Simulation summary

Compound & Case & Method & Remark & Result \\
\hline
atomic F adsorbed on α-cristobalite SiO2(101) with 2.4 OSiMe3 and 2.4 OH per nm² & coverage 0.61 per nm² & r2SCAN+rVV10 & not checked against measurements; distant slab atoms move, so it may depend on the cell's size; one of several forms of this termination; at best metastable, as a reacted form is lower in r2SCAN+rVV10 & adsorption energy, defined as E(adsorbate/surface) − E(surface) − E(free adsorbate) -1.33 eV; E(adsorbate/surface) − E(surface) − ½E(F$_2$) -0.47 eV \\
a-InGaZnO$_4$ (low density, 5.24 g/cc) & O atom (neighbours Ga at 1.87 Å (which has 3 O), In at 2.11 Å (4 O), In at 2.22 Å (4 O); 2.26 Å from the defect) at an O vacancy holding one H (charge +1; as H on metal; the missing O was bonded to 1 In, 1 Ga and 1 Zn; nearest metals Ga at 1.6 Å, Zn at 2.1 Å, In at 2.5 Å, Zn at 3.0 Å and In at 3.6 Å) & r²SCAN & such values missed their lab check; a learned potential made the glass; the sign means little, as η is near 1 & C_Q(¹⁷O) -3.73 MHz; η$_Q$ 0.91 \\